DFT results

compound, space group, functional, result
Ta2Sb2SO, P-1, DFT-PBEsol, density 9.175 g/cm³; mean distance to the nearest neighbour 2.360 Å; lattice constant a 6.055 Å; lattice constant b 6.288 Å; lattice constant c 6.453 Å; mean distance from the Sb site to its 4 nearest neighbours 2.967 Å
Al2BiSbO8, Immm, DFT (r2SCAN), density 6.653 g/cm³; mean distance to the nearest neighbour 1.935 Å; lattice constant a 6.187 Å; lattice constant b 6.375 Å; lattice constant c 6.488 Å; mean distance from the Al site to its 6 nearest neighbours 1.931 Å
BiGaSeO6, P312, hybrid DFT (HSE06), density 6.986 g/cm³; mean distance to the nearest neighbour 1.880 Å; lattice constant a 5.002 Å; lattice constant c 4.978 Å; mean distance from the Se site to its 6 nearest neighbours 1.796 Å
HfIrCuIn, F-43m, DFT (r2SCAN), density 13.69 g/cm³; mean distance to the nearest neighbour 2.786 Å; lattice constant a 6.435 Å; mean distance from the Hf site to its 8 nearest neighbours 2.786 Å
LiBi2NbSe6, C2/m, DFT-PBEsol, density 6.036 g/cm³; mean distance to the nearest neighbour 2.612 Å; lattice constant a 13.65 Å; lattice constant b 7.263 Å; lattice constant c 11.06 Å; β of the conventional cell 95.83 °
Cu4Hg2SiGeS8, Amm2, DFT (r2SCAN), density 5.374 g/cm³; mean distance to the nearest neighbour 2.265 Å; lattice constant a 7.764 Å; lattice constant b 7.766 Å; lattice constant c 10.38 Å; mean distance from the Hg site to its 4 nearest neighbours 2.572 Å
V2ZrTaW4Si4, Amm2, DFT (r2SCAN), density 11.40 g/cm³; mean distance to the nearest neighbour 2.536 Å; lattice constant a 8.544 Å; lattice constant b 4.980 Å; lattice constant c 8.368 Å; mean distance from the V site to its 15 nearest neighbours 2.938 Å
C42H24N16S2, P-1, r2SCAN+D3(BJ), density 1.459 g/cm³; mean distance to the nearest neighbour 1.172 Å; lattice constant a 6.849 Å; lattice constant b 11.72 Å; lattice constant c 11.73 Å; mean distance from the S site to its 2 nearest neighbours 1.348 Å